Computed values

Within harmonic transition-state theory on optB88-vdW//rev-vdW-DF2, the reaction SiH3CH3* → SiH2CH3* + H* on Si-terminated IrSi(011) (axes b < a < c) precovered with 2.5 CH2CHCH2 per nm² (simulation cell of 1.57 nm² in the surface plane) (remark: the same calculation in rev-vdW-DF2 missed its lab check on clean surfaces' barriers) is found to have a log10 of the forward rate coefficient in s⁻¹ at 200 °C of 7.9, a log10 of the forward rate coefficient in s⁻¹ at 300 °C of 8.5, a log10 of the forward rate coefficient in s⁻¹ at 400 °C of 8.9 and a lg(k$_{rev}$/s⁻¹) at 300 °C, site-normalised, unit coverages of -4.7.
the reaction Hf(HCl)Cp(NH)Cl2* → HfCp(NH)Cl2* + HCl* on Hf/N-terminated HfN(100) was studied in harmonic transition-state theory on rev-vdW-DF2 (remark: this method missed its lab check on barriers; an adsorbate's ring lies on the surface, and has nearly left its metal; the barrier may be far too high, as the path may not begin at the reactant's lowest pose; only an estimate, as no saddle converged; a reactant or product has no intact minimum), where its log10 of the forward rate coefficient in s⁻¹ at 200 °C equals 6.7, its log10 of the forward rate coefficient in s⁻¹ at 300 °C equals 7.7 and its log10 of the forward rate coefficient in s⁻¹ at 400 °C equals 8.4.
the reaction Mo(N(CH3)2)4* → Mo(N(CH3)2)3* + N(CH3)2* on Mo(321) precovered with 10.8 H per nm² (1.67 nm² cell) was studied in harmonic transition-state theory on r²SCAN+rVV10//rev-vdW-DF2 (remark: the same calculation in rev-vdW-DF2 missed its lab check on clean surfaces' barriers; may be too fast, as any rise to the separated fragments isn't counted), where its log10 of the forward rate coefficient in s⁻¹ at 200 °C equals 10.2, its log10 of the forward rate coefficient in s⁻¹ at 300 °C equals 10.6, its log10 of the forward rate coefficient in s⁻¹ at 400 °C equals 10.9 and its log₁₀ of the reaction probability per gas-surface collision at 300 °C, without blocking by the layer equals 0.0.
the reaction CCCHCC* → CCHCC* + C* on Al/Cu-terminated θ-CuAl$_{2}$(101) was studied in harmonic transition-state theory on RPBE//rev-vdW-DF2 (remark: the saddle has no imaginary mode on a rigid slab; the barrier may be too low, as DFT didn't follow the whole path), where its log10 of the forward rate coefficient in s⁻¹ at 200 °C equals -4.9, its log10 of the forward rate coefficient in s⁻¹ at 300 °C equals -1.8 and its log10 of the forward rate coefficient in s⁻¹ at 400 °C equals 0.4.